DFT results

the reaction SiH3I* → SiH3* + I* on Si/Ti-terminated Ti5Si3(0001) | harmonic transition-state theory on optB88-vdW//rev-vdW-DF2 (remark: the same calculation in rev-vdW-DF2 missed its lab check on barriers; the program warned about an electronic state; an adsorbate has partly split; it probably has a faster way to split) | lg(k_fwd/s⁻¹) at 200 °C 7.7 | lg(k_fwd/s⁻¹) at 300 °C 8.5 | lg(k_fwd/s⁻¹) at 400 °C 9.0